With DFT-HSE06, we obtain for Sb₂Se₅ (antimony pentaselenide) (C2/c) an electronic DOS in a window of about ±0.4 eV centered on the Fermi energy of 0.279 states/eV per atom.
With HSE06@PBE, we obtain for hexagonal potassium bismuthide (P6₃/mmc) a calculated band gap E_g of 0.59 eV.